We ran rigid-ion Morse (force field) on ZnMgO2 in No. 26 (+1% [100] uniaxial strain) (remark: without LO-TO splitting) and found that its highest zone-center phonon frequency is 639 cm⁻¹.

We ran GGA-PBE on CuRh2 in No. 140 and found that its net magnetic moment is 0.6 μB per atom.

We ran rVV10 on SbBN2 in Amm2 and found that its volume is 14 Å³ per atom.

When NbSiC2 in P3m1 is calculated with PET-OMAD-S (machine-learned potential) (remark: without LO-TO splitting), the highest zone-center phonon frequency is 816 cm⁻¹.

We ran PBE+D2 on Al4TeSe2S in No. 156 ((0001) in-plane biaxial strain of +1.5%, no out-of-plane cell relaxation) and found that its computed band gap is 1.0 eV.

When W3S8 in No. 65 is calculated with GGA-PBE, the formation energy is -0.1 eV per atom.

We ran PBE+D3(BJ) on HfPtSe4 in C2/m and found that its formation energy is -0.8 eV per atom.

When Ge3Si5 in No. 35 (+1.6% [010] uniaxial strain) is calculated with MACE-MPA-0 (machine-learned potential), the lowest optical phonon at the zone centre (negative if imaginary) is 106.8 cm⁻¹.